Calculated properties

r²SCAN gives PbDy2O2 (space group I4/mmm) a modulus of rigidity of 35 GPa and a Young's modulus of 89 GPa. r²SCAN predicts that ternary skutterudite Rh2Ge3S3 has a modulus of rigidity of 77 GPa and a Young's modulus of 190 GPa. r2SCAN+U predicts that SrLaMnSbO6 (space group Pc) has a modulus of rigidity of 64 GPa and a Young's modulus of 167 GPa. r²SCAN gives Co2Al (space group P4/mmm) a modulus of rigidity of 111 GPa and a Young's modulus of 277 GPa. r2SCAN+rVV10 gives rock-salt BaO (space group Fm-3m) a modulus of rigidity of 38 GPa and a Young's modulus of 99 GPa. Experimentally, BaO (Fm-3m) has a shear modulus of 36.7 GPa. r2SCAN+rVV10 gives rubidium tetraselenotungstate (space group Pnma) a modulus of rigidity of 10 GPa and a Young's modulus of 25 GPa. r²SCAN gives Th3Ni3Sn4 (space group I-43d) a modulus of rigidity of 35 GPa and a Young's modulus of 93 GPa. r2SCAN+rVV10 predicts that ordered GaSb0.875As0.125 (space group F-43m) has a modulus of rigidity of 36 GPa and a Young's modulus of 88 GPa. r²SCAN gives Th2N2Te (space group I4/mmm) a modulus of rigidity of 41 GPa and a Young's modulus of 106 GPa. r2SCAN+rVV10 predicts that Sn2Sb2Te4S (space group P-3m1) has a modulus of rigidity of 23 GPa and a Young's modulus of 57 GPa. r2SCAN+U gives Na2O (space group Fm-3m) a modulus of rigidity of 35 GPa and a Young's modulus of 85 GPa. GGA-PBEsol gives BaRhBi2 (space group Cmcm) a modulus of rigidity of 22 GPa and a Young's modulus of 59 GPa. r²SCAN gives Bi7Ta3O18 (space group C2/m) a modulus of rigidity of 53 GPa and a Young's modulus of 132 GPa. r2SCAN+rVV10 gives SrRhBi2 (space group Immm) a modulus of rigidity of 24 GPa and a Young's modulus of 65 GPa. r²SCAN gives Zr3TaC4 (space group Pm-3m) a modulus of rigidity of 197 GPa and a Young's modulus of 471 GPa. r2SCAN+D4 predicts that Sb4Te3S3 (space group R3m) has a modulus of rigidity of 17 GPa and a Young's modulus of 43 GPa.